DFT results

* hexagonal MoTe₂, carbon replacing tellurium: HSE06 nearest-neighbour C–Mo distance, charge state -1 1.99 Å, C off-site displacement, q = -1 0.98 Å